Computed values

| crystal | symmetry | case | functional | result |
|---|---|---|---|---|
| CsCl-type YRh | - | -1.5% strain applied along the [001] axis | revPBE | density of states within about 0.2 eV of the Fermi level 0.539 states/eV per atom; energy relative to the unstrained cell 0.581 meV/atom; uniaxial stress, positive in tension -1.044 GPa |
| Ga2S2Se | P-3m1 | under 2 GPa | r2SCAN | density of states within about 0.2 eV of the Fermi level 0.290 states/eV per atom |